Calculated properties

When Pb substituting for In in Pt3In in C2/m (1 in 8) is calculated with r2SCAN+rVV10+SOC (remark: doubtful: it includes the strain energy of another functional's geometry), the substitution energy is 1.6 eV.

When substitutional Mo on the Ru site (Mo_Ru) in Ba2MgO6Ru in Fm-3m (1 in 4) is calculated with HSE06 (remark: not the ground state), the substitution energy is -5.9 eV.